Calculated properties

## wurtzite GaN in P63mc, Sc on Ga's site next to interstitial Li, charge +1, atom: Li with 3 N at 1.90 to 1.94 Å and 6 Ga at 2.29 to 2.42 Å, part of the defect
DFT (r2SCAN) results
net Bader charge on Li in the ground state: 0.80 e

## Ge(100)-(2×1), with one H on each dimer atom, gain peak (mostly the antisymmetric C-H stretch of CH3 bonded to N) in the infrared difference spectrum (after less before, reacting groups only, field normal to the surface, 20 cm-1 line width) of the step Ge-H* + Hf(NEtMe)4 → Ge-NEtMe* + HfH(NEtMe)3, 1.3 nm² cell
r²SCAN+rVV10 results
remark: not checked against measurements; the product may have lower forms
increase in infrared intensity per cell (equivalent single line of the same height): 4.6 km/mol

## Zr in P63/mmc, Nb on Zr's site
PBEsol on r²SCAN geometries results
remark: not checked against measurements
solution energy of Nb relative to bulk Nb: 0.65 eV

## wurtzite AlN, substitutional germanium impurity at the aluminum site paired with a substitutional calcium impurity at the aluminum site, charge +1, spin 1/2, about C1 symmetry, nucleus: Al with 4 N at 1.86 to 1.94 Å, 1.94 Å from the atom with the most spin
r²SCAN on HSE06 geometries results
²⁷Al CQ: 8.83 MHz
site spin magnetisation (Voronoi-cell integration): -0.003 electrons

## orthorhombic Hf₀.₅Zr₀.₅O₂(100) film on an amorphous SiO₂ substrate, Hf atom (bonded to 6 O at 1.93 to 2.57 Å; 4.6 Å from the defect's centre; 1.4 Å into the orthorhombic Hf0.5Zr0.5O2 from the interface) at an O vacancy with added H (charge +3; 1.4 Å into the amorphous SiO2 from the interface) in a stack
hybrid DFT (HSE06) results
remark: one small model of the interface; the alloy is an ordered stand-in; includes a wider rearrangement of the stack; atoms move off their sites; the passivant doesn't stay bonded at the defect
hafnium partial atomic charge (IAO scheme, ground state): 1.55 e

## OH-bearing a-SiO₂ + 5.5 HF(ads)/nm² in a rearranged geometry, removal of one surface atom as H2O(g), cell area 1.45 nm²
r²SCAN+rVV10 results
remark: not checked against measurements; a rebuilt layer, which a real surface needn't reach; an upper bound; one patch of a glass that a learned potential made
energy of removal at the most favourable site found, using surface ligands where any are needed: 0.64 eV

## SiHCl₃ on the N(CH₃)₂-modified TaSi₂(101̄2) slab (silicon termination, initial N(CH₃)₂ surface density 3.9 per nm²), A = 1.53 nm²
r²SCAN+rVV10//rev-vdW-DF2 results
remark: the same calculation in rev-vdW-DF2 missed its lab check on clean surfaces
adsorption energy E_ads (negative = bound): -0.36 eV

## rearranged form of fluorinated α-Al2O3(1-102), with terminal F and bridging F, after adsorbing 4.9 HF per nm², removal of one surface atom as AlF3(g), cell area 1.22 nm²
HSE06//r²SCAN+rVV10 results
remark: not checked against measurements; a rebuilt layer, which a real surface needn't reach; an upper bound
energy of removal at the most favourable site found, using surface ligands where any are needed: 2.58 eV

## gas-phase reaction TaMe5 + H2O → TaMe4(OH) + CH4
transition-state theory on CCSD(T)//PBE0-D3(BJ) results
remark: not checked against measurements; the barrier from the reactants' complex may be much higher
log10 of the pseudo-first-order rate coefficient (s⁻¹) at 200 °C under 100 Pa of the co-reactant: 0.3
log10 of the pseudo-first-order rate coefficient (s⁻¹) at 300 °C under 100 Pa of the co-reactant: 0.6
log10 of the pseudo-first-order rate coefficient (s⁻¹) at 400 °C under 100 Pa of the co-reactant: 0.8

## Sn-O bond-breaking reaction in aqueous etching of Sn silicate by the F⁻ ion (cluster model Sn(OH)₃-OSi(OH)₃), 3 extra explicit H2O, [etchant] = 1 M, incoming ligand coordinates to the metal first
ωB97M-V/C-PCM//B3LYP-D4 results
remark: this method missed its lab check; includes the metal's uptake of water; the metal may hold too few waters; forms with a further bridge, which can be much lower, were left out
relative Gibbs energy of the post-reaction complex (25 °C, separated reactants as zero): -77.2 kJ mol⁻¹

## cuprite Cu₂O, calcium diffusing interstitially, path: the lowest for long-range travel, charge +2
DFT (r2SCAN) results
remark: a rival form or path lies close; it may have changed its form; not checked against measurements
migration energy at +2% biaxial strain in the (001) plane for the most favorable orientation: 0.206 eV
lowest migration barrier over all orientations with uniaxial stress along [110] giving +1% strain: 0.191 eV

## rock salt AlN with B on 4.17% of the cation sites and La on 4.17% of the cation sites, stress-free, one quasi-random Al44B2La2N48 cell
r²SCAN+rVV10 results
volume per cation: 17.56 Å³

## bare Mo(110) slab, reacted TiBr4 (split into Br2Ti (on Mo) and 2 × Br (on Mo)), adsorption density 0.89 nm⁻²
r²SCAN on r²SCAN+rVV10 geometries results
remark: other products may be lower
Φ_(surface+adsorbate): 4.22 eV

## ZrSi₂ in Cmcm, C49 phase (c < a < b setting), (100)[001] shear, remaining stress components relaxed to zero
DFT (r2SCAN) results
remark: past the first instability in r2SCAN
lowest phonon frequency on a small supercell's q-grid at shear strain γ = 14% (zone-center acoustic modes omitted, negative for an unstable mode): -2.65 THz
lowest phonon frequency on a small supercell's q-grid at shear strain γ = 21% (zone-center acoustic modes omitted, negative for an unstable mode): -4.06 THz

## (001)-oriented Si with an otherwise H-saturated 2×1 surface reconstruction, reaction GeH3SiH3(g) → GeH2SiH3* + H* (dissociative adsorption) at the two atoms of one dimer (bare Si and bare Si), simulation cell of area 2.36 nm²
rev-vdW-DF2//r²SCAN+rVV10 results
remark: not checked against measurements
binding energy of the reactant to the surface (negative if bound): -0.51 eV
ΔE_rxn (separated reactants → product): -2.49 eV

## AlH₂Cl on Al/Ru-terminated RuAl(110)
detailed balance with unit sticking on RPBE//rev-vdW-DF2 results
remark: the same calculation in rev-vdW-DF2 missed its lab check on binding energies
lg(k_des/s⁻¹) at T = 200 °C: -18.0
lg(k_des/s⁻¹) at T = 300 °C: -12.1
lg(k_des/s⁻¹) at T = 400 °C: -7.9

## cubic ZnS (F-43m) with Cl on 6.25% of the S sites (1.6×10²¹ cm⁻³), periodic array of neutral dopants, at the undoped r2SCAN lattice, no spin-orbit coupling
LAK on r²SCAN geometries results
remark: not checked against measurements; the sampled k-points may miss some valleys
Fermi level referenced to the CBM in the charged, jellium-compensated undoped cell with as many conduction electrons: 1.075 eV

## atomic Cl adsorbed on Ni/Si-terminated NiSi(111) precovered with 1.9 Me-amd per nm², 1.54 nm² cell, Me-amd: N,N'-dimethylacetamidinate
RPBE//rev-vdW-DF2 results
remark: the same calculation in rev-vdW-DF2 missed its lab check on clean surfaces; the layer rearranges into a higher form than its reference, and a lower one may exist; the search may have missed a lower arrangement of the layer; the clean surface's cell may differ in width
adsorption energy difference from the bare surface (positive if weaker): -0.36 eV

## the aqueous cleavage of the Si-O bond of Si(OH)2F-OSiH3 (a cluster model of SiO2) by water, 1 further explicit water, in pure water, associative path
DLPNO-CCSD(T)/CBS//B3LYP-D4 plus ωB97M-V/SMD solvation results
remark: this method missed its lab check
overall free-energy barrier ΔG‡ (25 °C, largest climb from the reactants or any earlier minimum): 91.4 kJ mol⁻¹
log10 of the Eyring rate constant per bond (s⁻¹) in pure water at 25 °C: -3.2

## Tl-substituted ZnO (P63mc, Zn-site dopant fraction 2.78%, dopant concentration 1.2×10²¹ cm⁻³), neutral dopants in a periodic supercell, undoped r2SCAN lattice parameters, without SOC
DFT (r2SCAN) results
remark: not checked against measurements; its carriers are neither clearly free nor bound
change in VBM energy due to doping, with the host atom cores as reference: 0.000 eV
band-unfolding weight of the VBM state: 95 %
Tl character of the VBM: 0.2 %
energy of the minority-spin valence band edge relative to the majority-spin edge: 0.008 eV

## gaseous W(CO)5(thf), name: pentacarbonyl(tetrahydrofuran)tungsten
binary-encounter-Bethe (BEB) theory on Hartree-Fock orbitals with an ωB97M-V threshold results
remark: not checked against measurements; its ionization threshold is unsure
maximum total electron-impact ionization cross section: 29.2 Å²
electron impact energy at maximum σ_ion: 86 eV

## o-HfO₂ in Pca2₁, substitutional silicon impurity at the hafnium site paired with a substitutional scandium impurity at the hafnium site, 0 charge state, S = 1/2, symmetry close to C1
r²SCAN on HSE06 geometries results
remark: a lower, rearranged state exists; the electron may be partly the host's own
total spin population on the Hf atoms: -0.01 electrons
total spin population on the O atoms: 1.02 electrons
total spin population on the Sc atoms: 0.00 electrons
total spin population on the Si atoms: -0.01 electrons

## bulk SnF4 in I4/mmm, etch reaction SnF4(s) + NMe3(g) → SnF4(NMe3)(g)
rev-vdW-DF2//r²SCAN+rVV10 results
remark: only r2SCAN+rVV10 has a lab check's verdict
ΔE_overall per atom removed: 0.04 eV

## Ru in P6₃/mmc, scandium diffusion via vacancies, Ru-site substitutional–vacancy pair, vacancy also on the Ru site
PBEsol on r²SCAN geometries results
remark: the same calculation in r2SCAN missed its lab check on differences between solutes
intrinsic diffusion activation energy (equilibrium vacancies): 4.98 eV
Ea for diffusion at constant cv: 1.94 eV